Computed values

ZrVCN (No. 129), fixed VTiCN cell
functional: PBEsol
mean distance to the nearest neighbour: 1.989 Å
mean distance from the Zr site to its 6 nearest neighbours: 2.110 Å

Ir3RhIn4 (Im-3m)
functional: r2SCAN
remark: doubtful: the cell and its end members may not have kept one structure
energy of mixing from RhIn and IrIn in the Pm-3m structure: -3.983 meV/atom

Au2RhRu (No. 119)
functional: PBEsol
elastic Debye temperature: 280.8 K

Rh3W (No. 221)
functional: SCAN
density of states within about 0.2 eV of the Fermi level: 0.619 states/eV per atom
mean Fermi velocity: 4.352 10⁵ m/s